Calculated properties

With r2SCAN, we obtain for monoclinic CdMg<sub>2</sub>Te<sub>3</sub> (010) (Cc) (20.5 Å film) a conduction band minimum below the vacuum level of 3.47 eV.